{"compound": "a stack of α-In2Se3-type In2S3 (fourfold side down), α-In2Se3-type In2S3 (fourfold side down) and α-In2Se3-type In2S3 (fourfold side up) (bottom to top) in AbBcA BcCaB CbAaC stacking", "system": "sites lettered from the bottom, anions in capitals", "method": "rev-vdW-DF2", "remark": "not checked against measurements; rough, as the gap is nearly or fully closed; this method probably binds layers somewhat too strongly", "interlayer binding energy (per interface) [meV/Å²]": 16.70}
{"compound": "5-layer stack of BN in Ab Bc Ab Bc Ab stacking", "system": "sites lettered from the bottom, anions in capitals", "method": "rev-vdW-DF2", "remark": "not checked against measurements; this method probably binds layers somewhat too strongly", "interlayer binding energy (per interface) [meV/Å²]": 21.32}
{"compound": "an antiparallel bilayer of GaSe-type GaTe sliding from AbbA BaaB to AbbA CbbC stacking", "system": "sites lettered from the bottom, anions in capitals", "method": "optB86b-vdW", "remark": "not checked against measurements; sensitive to the choice of valence shells", "interlayer binding energy (in AbbA CbbC stacking) [meV/Å²]": 18.49, "sliding barrier (out of AbbA CbbC stacking) [meV per unit cell]": 23.04, "sliding barrier per area (out of AbbA CbbC stacking) [meV/Å²]": 1.596, "sliding barrier (out of AbbA BaaB stacking) [meV per unit cell]": 17.97, "peak interlayer shear stress (out of AbbA CbbC stacking) [MPa]": 343}
{"compound": "GaS, 4 layers, AbbA CaaC BccB CbbC stacking order", "system": "sites lettered from the bottom, anions in capitals", "method": "rev-vdW-DF2", "remark": "not checked against measurements; this method probably binds layers somewhat too strongly", "interlayer binding energy (per interface) [meV/Å²]": 15.85}
{"compound": "AbA BcB AbA BcB polytype of 4-layer WSe₂", "system": "sites lettered from the bottom, anions in capitals", "method": "rev-vdW-DF2", "remark": "not checked against measurements; sensitive to the choice of valence shells", "interlayer binding energy (per interface) [meV/Å²]": 22.44}
{"compound": "a bilayer of ZrSSe (S-Zr-Se from the bottom) on SnSe2 sliding from AbC AcB to AbC BaC stacking", "system": "sites lettered from the bottom, anions in capitals, strained to a common lattice", "method": "optB86b-vdW", "remark": "not checked against measurements; sensitive to the choice of valence shells", "interlayer binding energy (in AbC BaC stacking) [meV/Å²]": 20.83, "sliding barrier (out of AbC BaC stacking) [meV per unit cell]": 20.53, "sliding barrier per area (out of AbC BaC stacking) [meV/Å²]": 1.671, "sliding barrier (out of AbC AcB stacking) [meV per unit cell]": 7.46, "peak interlayer shear stress (out of AbC BaC stacking) [MPa]": 342}
{"compound": "a bilayer of GaSe-type In2SSe (S-In-In-Se from the bottom) on InSe sliding from AbbA BaaB to AbbA CbbC stacking", "system": "sites lettered from the bottom, anions in capitals, strained to a common lattice", "method": "optB86b-vdW", "remark": "not checked against measurements; sensitive to the choice of valence shells", "interlayer binding energy (in AbbA CbbC stacking) [meV/Å²]": 19.03, "sliding barrier (out of AbbA CbbC stacking) [meV per unit cell]": 24.01, "sliding barrier per area (out of AbbA CbbC stacking) [meV/Å²]": 1.749, "sliding barrier (out of AbbA BaaB stacking) [meV per unit cell]": 17.14, "peak interlayer shear stress (out of AbbA CbbC stacking) [MPa]": 384}
{"compound": "AbA–CaC–BcB–CbC–BaB-stacked 5-layer MoS₂", "system": "sites lettered from the bottom, anions in capitals", "method": "rev-vdW-DF2", "remark": "not checked against measurements; this method probably binds layers somewhat too strongly", "interlayer binding energy (per interface) [meV/Å²]": 22.68}
{"compound": "AbbA BccB-to-AbbA CaaC sliding transition of a parallel GaSe-type InS bilayer", "system": "sites lettered from the bottom, anions in capitals", "method": "DFT (LDA)", "remark": "not checked against measurements; the LDA lacks long-range dispersion", "interlayer binding energy [meV/Å²]": 9.71}
{"compound": "a 5-layer stack of WS2 in AbA BcB CaC BcB CbC stacking", "system": "sites lettered from the bottom, anions in capitals", "method": "rev-vdW-DF2", "remark": "not checked against measurements; this method probably binds layers somewhat too strongly", "interlayer binding energy (per interface) [meV/Å²]": 22.63}
{"compound": "single GaS sheet placed on a single polar sheet of CuBiP₂S₆", "system": "√3×√3 on 1×1 cells, rotated by 30°, the polar layer strained to fit, the polar layer's dipole away from GaS, which lies on its side without the Cu", "method": "r²SCAN+rVV10", "remark": "not checked against measurements", "interlayer binding energy [meV/Å²]": 15.37, "interlayer spacing between the facing atomic planes [Å]": 3.190, "electrostatic potential step (vacuum above minus below) [V]": -0.285, "electron transfer from the polar layer to GaS [×10¹² cm⁻²]": 0.72}